{"compound": "AlIn2PSb2", "space_group": "Cm", "method": "rev-vdW-DF2", "computed energy gap between occupied and unoccupied states [eV]": 0.059}
{"compound": "ThSi2-type yttrium disilicide", "system": "substitutional Ca on the Y site, 1 of 10 replaced", "method": "DFT (PBEsol)", "energy of substitution [eV]": 0.69}